Calculated properties

| compound | symmetry | case | theory | result |
|---|---|---|---|---|
| β-gallium(III) oxide | C2/m | Be$_\text{Ga}$-Al$_\text{Ga}$ associate, charge 0, spin 1/2, on the Ga site with 4 O at a mean 1.84 Å and the Ga site with 6 O at a mean 2.00 Å, about C1 symmetry, nucleus: Ga with 6 O at 1.92 to 2.08 Å, 2.08 Å from the atom with the most spin, the higher in isotropic coupling's size of 2 such | HSE06 hybrid DFT | e²qQ/h for ⁶⁹Ga 19.3 MHz; quadrupolar asymmetry parameter η$_{Q}$ 0.20; Voronoi spin population of the atom -0.007 electrons; s-projected spin magnetization within the atom's PAW sphere -0.003 electrons; integrated p spin density inside the atomic PAW sphere -0.006 electrons |
| wurtzite gallium nitride | P6$_{3}$mc | P$_\text{N}$-Cd$_\text{Ga}$ associate, charge 0, spin 1/2, about Cs symmetry, nucleus: Ga with 3 N at 1.92 to 1.94 Å and 1 P at 2.22 Å, 2.22 Å from the atom with the most spin, mean of 2 alike | HSE06 hybrid DFT | e²qQ/h for ⁶⁹Ga 11.4 MHz; quadrupolar asymmetry parameter η$_{Q}$ 0.52; Voronoi spin population of the atom 0.006 electrons; s-projected spin magnetization within the atom's PAW sphere -0.003 electrons; integrated p spin density inside the atomic PAW sphere -0.003 electrons; d contribution to the site's PAW-sphere spin magnetisation 0.006 electrons |